Computed values

## BHF adsorbed on the Rh(211) surface
rev-vdW-DF2 results
remark: some starts fell apart, so it may be short-lived
adsorbate net charge from Bader charge analysis: 0.03 e
ΔΦ (after minus before adsorption) at one adsorbate per 1.07 nm²: 0.36 eV
highest harmonic wavenumber of the adsorbate: 2391 cm-1

## amorphous InGaZnO4 (cooled at 270 K/ps), Ga atom (bonded to 4 O; 3.94 Å from the defect) at interstitial H (charge -1; as a hydroxyl; nearest metals In at 2.6 Å, In at 2.7 Å, Ga at 2.8 Å, In at 2.8 Å and In at 3.0 Å)
HSE06 on r2SCAN geometries results
remark: such values missed their lab check; a learned potential made the glass; metals trap two of the electrons, and in HSE06 such forms are almost never as stable as charge +1; includes a lasting rearrangement of the glass
C_Q(⁷¹Ga): 12.2 MHz

## gas-phase abstraction Ir(EtCp)(chd) + OH → Ir(cyclo[C(CH2CH2)CHCHCHCH])(chd) + H2O, chd: 1,3-cyclohexadiene
ωB97X-D3(BJ) results
entropy of the doublet transition state relative to the separated reactants at 298 K and 1 bar: -148.3 J/(mol K)
vibrational zero-point component of Δ‡H on the doublet PES referenced to the separated reactants: -4.3 kJ mol⁻¹

## aqueous half-reaction [Ru(NH2OH)(H2O)5]³⁺ + e⁻ ⇌ [Ru(NH2OH)(H2O)5]²⁺, ligand, in any protonation state: hydroxylamine
LC-ωPBE-D3(BJ)/SMD//B3LYP-D4 with no outer waters and a literature proton hydration energy results
remark: the same calculation in ωB97M-V/SMD missed its lab check; the method's mean absolute error on like measurements is 0.44 V
E°_red (vs. SHE): 0.75 V